Simulation summary

Within r²SCAN with HSE06 band edges, Ta$_{2}$Si/Si (001), with interfacial Ba (remark: this method failed its lab check) is found to have an electron barrier of 0.38 eV and a hole barrier of 0.74 eV.
Within r²SCAN+rVV10 with HSE06 band edges, TiSe$_{2}$/single-layer MoSe$_{2}$ (remark: this method failed a lab check: a barrier's change between two contacts, against spectra) is found to have an electron barrier of 1.529 eV and a hole barrier of 0.276 eV.
a face-centered cubic Ag (110) contact on orthorhombic MoO$_{3}$ (100) was studied in r²SCAN+rVV10 with HSE06 band edges (remark: this method failed a lab check: a barrier's change between two metals on one substrate), where its electron barrier equals 0.27 eV and its hole barrier equals 2.93 eV.
Within r²SCAN with HSE06 band edges, VIr$_{3}$/AlN (0001) (remark: this method failed its lab check) is found to have an electron barrier of 3.51 eV and a hole barrier of 2.10 eV.
Within r²SCAN with HSE06 band edges, Pd$_{2}$Si/CdSe (10-10) (remark: this method failed a lab check: a barrier's change between two contacts on one III–V crystal; this method failed a lab check: a barrier's change between two nitrides or other such compounds on Si or Ge) is found to have an electron barrier of 0.25 eV and a hole barrier of 1.17 eV.
Within r²SCAN+rVV10 with HSE06 band edges, a TaN (10-10) [P-6m2] contact on orthorhombic Mg$_{2}$SiO$_{4}$ (100) (remark: this method failed a lab check: a barrier's change between two metals on one substrate) is found to have an electron barrier of 4.39 eV and a hole barrier of 2.39 eV.
Within r²SCAN+rVV10 with HSE06 band edges, Fd-3m LaRu2(111) on P-3m1 HfS2(0001) (remark: this method failed a lab check: a barrier's change between two metals on one substrate) is found to have an electron barrier of 0.23 eV and a hole barrier of 1.62 eV.
Within r²SCAN+rVV10 with HSE06 band edges, ZrSiTe/single-layer GeSe (remark: this method failed a lab check: a barrier's change between two contacts, against spectra) is found to have an electron barrier of 1.552 eV and a hole barrier of 0.319 eV.
a rhombohedral Ni$_{3}$S$_{2}$ (01-12) contact on orthorhombic Sr$_{2}$In$_{2}$O$_{5}$ (100) was studied in r²SCAN+rVV10 with HSE06 band edges (remark: this method failed a lab check: a barrier's change between two metals on one substrate), where its electron barrier equals 0.71 eV and its hole barrier equals 1.58 eV.
Nb$_{3}$Sn/CdZnTe$_{2}$ (001) was studied in r²SCAN with HSE06 band edges (remark: this method failed its lab check), where its electron barrier equals 0.66 eV and its hole barrier equals 0.82 eV.
Within r²SCAN with HSE06 band edges, W/O-terminated diamond (110) (remark: this method failed its lab check) is found to have an electron barrier of 3.01 eV and a hole barrier of 2.29 eV.
Within r²SCAN with HSE06 band edges, Ni$_{3}$Si/AlGaN$_{2}$ (10-10) (remark: this method failed its lab check) is found to have an electron barrier of 1.86 eV and a hole barrier of 2.32 eV.